Calculated properties

Crystal  Symmetry  System  Functional  Remark  Result
an isolated pair of neutral Ba and Bi atoms  -  lowest electronic state found, classical scattering by the repulsive part of the potential, by centre-of-mass energy  scalar-relativistic MP2  not checked against measurements  MTCS at 100 eV 6.79 Å²; MTCS at 300 eV 4.27 Å²; MTCS at 1000 eV 2.42 Å²; MTCS at 3000 eV 1.34 Å²
amorphous indium gallium zinc oxide with an atomic ratio of In:Ga:Zn = 4:1:1  -  O atom (bonded to 2 In, 1 Ga and 1 Zn; 2.67 Å from the defect) at an O vacancy holding two H (charge +2; as one H on metal and a hydroxyl; the missing O was bonded to 2 In, 1 Ga and 1 Zn; nearest metals In at 1.6 Å, Ga at 2.4 Å, In at 2.5 Å, Zn at 2.8 Å and In at 3.7 Å)  HSE06 on r²SCAN geometries  such values missed their lab check; a learned potential made the glass  nuclear quadrupole coupling constant C_Q of ¹⁷O 2.85 MHz
symmetric Σ13(431) grain boundary in FCC Al with tilt axis [-111]  -  -  LAK + Landauer transport  the same calculation in r2SCAN missed its lab check  ASR (area-specific resistance) 0.383 fΩ m²; mean reflection coefficient for electrons 34.2 %; G/A (Landauer) 0.8928 ×10¹⁵ S/m²
pristine Cu(111)  -  reaction [C5H7O2]* + Ru(dmbd)(CO)3 → [C5H7O2]Ru(dmbd)(CO)2* + CO (Ru(dmbd)(CO)3 = tricarbonyl(2,3-dimethylbutadiene)ruthenium) at a full inhibitor layer of acetylacetone (enol) (bound by Hacac → C5H7O2* + ½ H2; 2.7 per nm²), 1.48 nm² cell, gas at 10 Pa  transition-state theory on rev-vdW-DF2//r²SCAN+rVV10  not checked against measurements; with estimated vibrations  lg(r_net / s⁻¹) per site, competing pathways excluded, T = 150 °C -23.3; lg(r_net / s⁻¹) per site, competing pathways excluded, T = 250 °C -19.5; lg(r_net / s⁻¹) per site, competing pathways excluded, T = 350 °C -16.9
*TiF₄ → *TiF₃ + *F on C54-TiSi₂(111) (Si-terminated)  -  -  RPBE//rev-vdW-DF2  an earlier saddle may be higher  E_a from the adsorbed reactant 0.58 eV; apparent activation energy relative to the gas-phase reactant 0.68 eV
amorphous indium gallium zinc oxide with an atomic ratio of In:Ga:Zn = 1:1:4  -  Zn atom (bonded to 5 O; 3.70 Å from the defect) at interstitial H (charge -1; as H on metal; nearest metals Zn at 1.7 Å, In at 1.9 Å, Zn at 2.5 Å, In at 2.9 Å and Zn at 3.2 Å)  HSE06 on r²SCAN geometries  such values missed their lab check; a learned potential made the glass; usually not the lowest form at this charge  ⁶⁷Zn quadrupolar coupling constant C_Q -23.2 MHz
amorphous InGaO_x (In/Ga = 3/1)  -  O atom (of a hydroxyl; neighbours In at 2.12 Å (which has 5 O), In at 2.28 Å (6 O), In at 2.30 Å (6 O); H at 0.987 Å; 0.99 Å from the defect) at interstitial H (charge +1; as a hydroxyl; nearest metals In at 2.4 Å, Ga at 2.7 Å, In at 2.7 Å, In at 2.8 Å and In at 2.9 Å)  r2SCAN  not checked against measurements; a learned potential made the glass; without the cell's charged background, about 0.2 eV higher per unit of positive charge; with the core hole its sign may differ  O 1s BE shift (initial state only) vs. mean O BE of the defect-free film 1.01 eV; O 1s binding energy shift in the initial-state approximation, relative to the same atom without the defect 1.70 eV
gaseous TiF(NH2)⁺  -  cation of: amidofluorotitanium  ωB97M-V//ωB97X-D3(BJ)  -  lowest-energy spin multiplicity 2
Al-terminated θ-CuAl2(101) with a flat, clean surface  -  cut with its top layer 1.19 Å above the next (Al) layer, primitive surface cell  PBEsol + Boltzmann transport  the same calculation in r2SCAN missed its lab check on pure metals  1 - p (0 for a specular surface) 0.965; surface-scattering contribution to the resistivity–thickness product per surface, thick-film limit, averaged over current directions 14.02 μΩ cm nm; Δρ·d per surface, thick-film limit, I ∥ [010] 15.21 μΩ cm nm; Δρ·d per surface, thick-film limit, I ∥ [10-1] 12.85 μΩ cm nm; 1 - p, unrelaxed (0 for a specular surface) 1.006; slope of film resistivity versus inverse thickness per surface, thick-film limit, if surface scattering were fully diffuse 14.53 μΩ cm nm
L12 lanthanum tristannide  -  r2SCAN structure  HSE06  -  ballistic conductance per unit area across the (001) plane 0.785 ×10¹⁵ S/m²; ballistic conductance per unit area across the (110) plane 0.765 ×10¹⁵ S/m²; ballistic conductance per unit area across the (111) plane 0.761 ×10¹⁵ S/m²
3C-SiC  F-43m  C on Si's site, in its lowest form at each charge  DD-r²SCAN  not checked against measurements  isotropic elastic dipole in charge state 0 (positive for lattice expansion) -14.2 eV
zinc-blende InSb  F-43m  W on In's site, with the pure elements as reservoirs  r²SCAN+rVV10 with HSE06 band edges  an unsure finite-size correction; not checked against measurements  E_form (E_F at midgap) 3.56 eV; thermodynamically stable charge state at E_F = E_VBM + E_g/2 1 e